First-principles data

At the r2SCAN+rVV10 shifted to the HSE06 gap level, ordered Hg0.5Cd0.5S (space group P2_1/m) shows a refractive index in the long-wavelength limit of 2.63, an ε_inf of 6.93, an optical constant n at 589 nm of 2.91, an optical birefringence (λ → ∞) of 0.355, a Δn at 589 nm of 0.621 and an absorption threshold for vertical transitions at α = 1 μm⁻¹ of 1.46 eV.
At the r2SCAN+rVV10 shifted to the HSE06 gap level, LaPtI (space group P-3m1) shows a refractive index in the long-wavelength limit of 3.49, an ε_inf of 12.2, an optical constant n at 589 nm of 2.41, an optical birefringence (λ → ∞) of 0.911, a Δn at 589 nm of 0.387 and an absorption threshold for vertical transitions at α = 1 μm⁻¹ of 1.51 eV.
According to r2SCAN shifted to the HSE06 gap, KCr(SeO4)2 (space group C2/m) has a refractive index in the long-wavelength limit of 1.72, an ε_inf of 2.96, an optical constant n at 589 nm of 1.74, an optical birefringence (λ → ∞) of 0.025, a Δn at 589 nm of 0.024 and an Abbe number of 44.
At the r2SCAN shifted to the HSE06 gap level, KNbV2O8 (space group Pnma) shows a refractive index in the long-wavelength limit of 2.05, an ε_inf of 4.22, an optical constant n at 589 nm of 2.14, an optical birefringence (λ → ∞) of 0.036, a Δn at 589 nm of 0.032 and an Abbe number of 18.
At the r2SCAN+rVV10 shifted to the HSE06 gap level, Sb2SeS2 (space group R-3m) shows a refractive index in the long-wavelength limit of 4.34, an ε_inf of 18.8, an optical constant n at 589 nm of 5.53, an optical birefringence (λ → ∞) of 0.292, a Δn at 589 nm of 1.471 and an absorption threshold for vertical transitions at α = 1 μm⁻¹ of 1.23 eV.
At the r2SCAN+rVV10 shifted to the HSE06 gap level, Bi(TeO3)I (space group P2_1/c) shows a refractive index in the long-wavelength limit of 2.35, an ε_inf of 5.51, an optical constant n at 589 nm of 2.47, an optical birefringence (λ → ∞) of 0.225, a Δn at 589 nm of 0.267 and an Abbe number of 14.
According to r2SCAN+rVV10 shifted to the HSE06 gap, RbCaNdCl6 (space group P-31c) has a refractive index in the long-wavelength limit of 1.63, an ε_inf of 2.65, an optical constant n at 589 nm of 1.65, an optical birefringence (λ → ∞) of 0.015, a Δn at 589 nm of 0.016 and an Abbe number of 42.
At the r2SCAN shifted to the HSE06 gap level, BaTeO3 (space group P2_1) shows a refractive index in the long-wavelength limit of 1.74, an ε_inf of 3.03, an optical constant n at 589 nm of 1.78, an optical birefringence (λ → ∞) of 0.069, a Δn at 589 nm of 0.077 and an Abbe number of 31.
At the r2SCAN+U shifted to the HSE06 gap level, Li4AlCrO6 (space group C2) shows a refractive index in the long-wavelength limit of 2.24, an ε_inf of 5.02, an optical constant n at 589 nm of 2.77, an optical birefringence (λ → ∞) of 0.202, a Δn at 589 nm of 0.646 and an absorption threshold for vertical transitions at α = 1 μm⁻¹ of 2.06 eV.
According to r2SCAN+rVV10 shifted to the HSE06 gap, CaBiS2Cl (space group C2/m) has a refractive index in the long-wavelength limit of 2.43, an ε_inf of 5.92, an optical constant n at 589 nm of 2.60, an optical birefringence (λ → ∞) of 0.297, a Δn at 589 nm of 0.398 and an Abbe number of 11.
At the r2SCAN shifted to the HSE06 gap level, Y3WO6(BO3) (space group P6_3) shows a refractive index in the long-wavelength limit of 2.00, an ε_inf of 4.01, an optical constant n at 589 nm of 2.04, an optical birefringence (λ → ∞) of 0.038, a Δn at 589 nm of 0.044 and an Abbe number of 36.
According to r2SCAN shifted to the HSE06 gap, BaMg2V2O8 (space group I4_1/acd) has a refractive index in the long-wavelength limit of 1.98, an ε_inf of 3.91, an optical constant n at 589 nm of 2.02, an optical birefringence (λ → ∞) of 0.039, a Δn at 589 nm of 0.042 and an Abbe number of 30.